First-principles data

When monoclinic PdSi$_{7}$O$_{16}$ (C2, No. 5) is calculated with r²SCAN0, the calculated minimum direct band gap is 2.84 eV, the density is 2.58 g/cc and the energy relative to competing phases is 189 meV per atom.

When tetragonal Tl$_{2}$MgSiSe$_{4}$ (I$\bar{4}$2m, No. 121) is calculated with HSE06, the calculated band gap E$_{g}$ is 1.11 eV.

We ran DD-r²SCANH with spin-orbit coupling on RbSnF3 (R-3) and found that its calculated band gap E$_{g}$ is 6.84 eV.

When cubic Pt (Fm$\bar{3}$m, No. 225) is calculated with r²SCAN+rVV10, the compression modulus is 286 GPa. As measured, it has a bulk modulus of 278.3 GPa (300 K).

When monoclinic Fe$_{3}$Al$_{8}$ (C2/c, No. 15) is calculated with r2SCAN, the enthalpy of formation is -0.22 eV/atom.

When TiTc2Sb (Fm-3m) is calculated with PBEsol, the calculated band gap E$_{g}$ is 0.00 eV.

We ran r2SCAN on tetragonal Fe$_{3}$B (I$\bar{4}$, No. 82) and found that its total magnetic moment per atom is 1.82 μB/atom.

We ran r2SCAN on orthorhombic Ca$_{2}$PbO$_{4}$ (Pbam, No. 55) and found that its enthalpy of formation is -2.36 eV/atom.

We ran r²SCAN+rVV10 on tetragonal CuHg$_{2}$GaSe$_{4}$ (I$\bar{4}$, No. 82) and found that its cell volume per atom is 25.0 Å3/atom.

We ran r2SCAN on orthorhombic CdZn$_{4}$Se$_{4}$S (Imm2, No. 44) and found that its electronic contribution to the dielectric constant from r2SCAN is 6.25.

We ran r²SCAN+U on the Va$_\text{O}^{0}$ defect in clinopyroxene CaCoSi$_{2}$O$_{6}$ and found that its net magnetic moment of the vacancy supercell relative to the pristine supercell is 0.00 μB.

When Mg2Co5B4 (Fmmm) is calculated with r2SCAN, the shear modulus G is 102 GPa and the Young's modulus is 258 GPa.

We ran r2SCAN on a (101)-oriented tetragonal SrAg$_{8}$Al$_{4}$ surface (I4/mmm, No. 139) and found that its surface formation energy is 0.98 J/m².

We ran vdW-DF3-opt2 on Sb8Te3 (R-3m) and found that its density is 6.45 g/cc, its energy relative to competing phases is 6 meV per atom and its D(E$_{F}$) is 0.07 per eV per atom.

We ran r2SCAN on HfTa63N64 (Fm-3m) and found that its enthalpy of formation is -1.00 eV/atom.

We ran r2SCAN on a (20$\bar{3}$)-oriented monoclinic Ra$_{3}$La$_{4}$O$_{9}$ surface (Cc, No. 9) (remark: may be polar) and found that its surface formation energy is 0.71 J/m².